Calculated properties

InGa3, (100) film, approximately 8 Å in thickness, {110}-oriented in the parent tetragonal frame, tin in place of the outermost gallium by PBEsol => mean distance to the nearest neighbour 2.922 Å, height between the outermost atoms 6.793 Å, distance from a replaced site to the nearest atom of the rest of the film 3.086 Å